According to PBE, Ta3Ge2Si4 (space group C2) (-2% uniaxial strain along [100]) has a DOS within ~0.2 eV of E_F of 0.389 states/eV per atom, a total energy per atom referenced to zero strain of 6.266 meV per atom and a σ_uniaxial (tensile > 0) of -6.602 GPa. At the r2SCAN level, Sr2HfRuO6 (space group C2/m) shows a DOS within ~0.2 eV of E_F of 0.278 states/eV per atom, a spin polarisation of the electronic states near the Fermi level of -100 % and a maximum local spin moment of 1.451 μB. According to PBEsol, InCu3O2 (space group R-3m) (+1.6% biaxial strain in the (0001) plane, other dimensions held) has a DOS within ~0.2 eV of E_F of 0.061 states/eV per atom, a total energy per atom referenced to zero strain of 2.130 meV per atom and a mean in-plane stress (negative in compression) of 1.672 GPa. According to PBEsol, ZrNb2TiSi4 (space group Pmm2) has a DOS within ~0.2 eV of E_F of 0.567 states/eV per atom. At the PBE level, PtGe (space group F-43m) shows a DOS within ~0.2 eV of E_F of 0.440 states/eV per atom, a mean carrier speed at the Fermi energy of 9.109 10⁵ m/s, a C11 of 101.2 GPa, a C12 of 99.59 GPa and a C44 of -1.00 GPa. At the r2SCAN level, NbIrCo2 (space group P4/mmm) shows a DOS within ~0.2 eV of E_F of 0.660 states/eV per atom and a mean carrier speed at the Fermi energy of 3.519 10⁵ m/s. According to PBE, HfZrN2 (space group Pmma) (-3.6% biaxial strain in the (010) plane) has a DOS within ~0.2 eV of E_F of 0.226 states/eV per atom, a total energy per atom referenced to zero strain of 58.17 meV per atom and a mean in-plane stress (negative in compression) of -22.72 GPa. At the r2SCAN level, Sr2TaSnO6 (space group P4/mmm) (at 10 GPa) shows a DOS within ~0.2 eV of E_F of 0.264 states/eV per atom.